Computed values

diamond (C), Ga on a lattice site, charge 0, spin 1/2, about C3v symmetry, nucleus: C with 3 C at 1.49 to 1.50 Å and 1 Ga at 1.86 Å, with the most spin by r2SCAN on HSE06 geometries (remark: in a test radical the isotropic part was over 25% off the all-electron value) -> ¹³C isotropic hyperfine parameter a_iso 52.2 MHz, ¹³C anisotropic hyperfine parameter b (A∥ = a + 2b) 36.1 MHz
4H-SiC (P63mc), Rh at the Si position, 4H polytype, charge 0, spin 1/2, on the hexagonal site of Si, about Cs symmetry, nucleus: C with 4 Si at 1.88 to 1.89 Å, 4.76 Å from the atom with the most spin by HSE -> ¹³C isotropic hyperfine parameter a_iso 14.9 MHz, ¹³C anisotropic hyperfine parameter b (A∥ = a + 2b) 1.89 MHz, atomic spin population (Voronoi partitioning) 0.019 electrons, Ns↑ − Ns↓ in the atom's PAW sphere 0.002 electrons, p-projected spin magnetization within the atom's PAW sphere 0.010 electrons
wurtzite AlN (P63mc), defect pair of C at the N position and Y at the Al position, charge 0, spin 1/2, about C3v symmetry, nucleus: C with 3 Al at 1.94 Å and 1 Y at 2.22 Å, part of the defect and with the most spin by r2SCAN on HSE06 geometries (remark: in a test radical the isotropic part was over 25% off the all-electron value) -> ¹³C isotropic hyperfine parameter a_iso 95.0 MHz, ¹³C anisotropic hyperfine parameter b (A∥ = a + 2b) 63.7 MHz